Calculated properties

We ran r2SCAN+U on IrNiK2O6 [C2/m] and found that its volume is 14.6 Å^3/atom.